Calculated properties

With r²SCAN, we obtain for TlBiO2 in C2/c a bulk modulus of 19 GPa. With r²SCAN, we obtain for RuMoB4 in Pmma a bulk modulus of 306 GPa. With r²SCAN, we obtain for Y2CS in R-3m a bulk modulus of 110 GPa. With r²SCAN, we obtain for NdLaCa2O4 in Imma a bulk modulus of 126 GPa. With r²SCAN, we obtain for MgMnGe in Pnma a bulk modulus of 69 GPa. Calculations on Cu2CaO2 in Pnma with r2SCAN+U yield a bulk modulus of 89 GPa. With r²SCAN, we obtain for FeCaN in P42/mmc a bulk modulus of 98 GPa. Calculations on VO(PO4) in P4/n with r2SCAN+U yield a bulk modulus of 45 GPa. With r2SCAN+U, we obtain for NiTeO3 in Pnma a bulk modulus of 114 GPa. Calculations on ScTbSe2 in C2/m with r²SCAN yield a bulk modulus of 84 GPa. Calculations on YMgB4 in Cmmm with r²SCAN yield a bulk modulus of 161 GPa. Calculations on ZrSn2O6 in Pbcn with r²SCAN yield a bulk modulus of 189 GPa. With r²SCAN, we obtain for Ir2CdSe4 in Fd-3m a bulk modulus of 100 GPa. With r2SCAN+rVV10, we obtain for MgCdSb4 in C2 a bulk modulus of 35 GPa. With r2SCAN+rVV10, we obtain for As2SeS2 in P21/c a bulk modulus of 21 GPa. With r²SCAN, we obtain for Hf3Zn4O10 in Pmn21 a bulk modulus of 174 GPa. With r²SCAN, we obtain for AgCu3P8 in P1 a bulk modulus of 72 GPa. With r²SCAN, we obtain for In9Cu3Se14 in P1 a bulk modulus of 28 GPa. Calculations on GaMgLi2 in P4/nmm with r²SCAN yield a bulk modulus of 37 GPa. With r²SCAN, we obtain for CuLaO3 in R-3c a bulk modulus of 176 GPa. With r2SCAN+rVV10, we obtain for Bi2BaKO6 in Fm-3m a bulk modulus of 129 GPa. With r²SCAN, we obtain for Na2InGaGe4 in Cc a bulk modulus of 51 GPa. Calculations on Sc4Nb5C4N5 in P-3m1 with r²SCAN yield a bulk modulus of 265 GPa. With r²SCAN, we obtain for LaAsF in Cmce a bulk modulus of 75 GPa.